Computed values

| compound | space group | theory | remark | mixing energy relative to Mg2Cd3In3 and Zn2Cd3In3 in the Cm structure [meV per atom] |
|---|---|---|---|---|
| Mg3ZnCd6In6 | No. 1 | GGA-PBEsol | doubtful: the cell and its end members may not have kept one structure | 4.094 |